r2SCAN+rVV10 gives InTaS2 (P-3m1) a net spin moment of 0.00 μB/atom. r2SCAN+rVV10 predicts that Ti5Sn2Se12 (C2/m) has a net spin moment of 0.00 μB/atom. r2SCANh predicts that CsInSe2 (I-42d) has a net spin moment of 0.00 μB/atom. DFT-r2SCAN predicts that CoPO4 (I-4) has a net spin moment of 0.00 μB/atom.